Computed values

We ran r²SCAN on HfTaSn [I4/mmm, No. 139] and found that its unscreened intraband plasma energy is 3.73 eV, its minimum unscreened plasma energy over polarizations is 3.61 eV, its ħω of the lowest plasmon is 18.20 eV, its solar absorptance α_s (opaque) is 45 %, its T_vis of a 10 nm film is 25 % and its hyperbolic bandwidth is 0.00 eV.
When YPt2Cu2 [I4/mmm, No. 139] is calculated with r²SCAN, the computed band gap in the presence of spin-orbit coupling is 0.00 eV.
We ran r²SCAN on La2TiRh3Ge4 [P-4m2] and found that its n(Rh 4d) per atom summed over filled states is 8.4, its band center ε_4d − E_F of occupied Rh states is -2.60 eV, its n(Ge 4s) per atom summed over filled states is 1.4, its band center ε_4s − E_F of occupied Ge states is -8.90 eV, its n(Ge 4p) per atom summed over filled states is 2.8 and its band center ε_4p − E_F of occupied Ge states is -3.04 eV.
We ran r²SCAN on Sc4PtZnGa2 [R-3m, No. 166] and found that its Im ε_inter at ħω = 0.5 eV is 49, its Im ε_inter at ħω = 0.75 eV is 28, its Im ε_inter at ħω = 1 eV is 24, its Im ε_inter at ħω = 1.25 eV is 22, its Im ε_inter at ħω = 1.5 eV is 19 and its Im ε_inter at ħω = 2 eV is 17.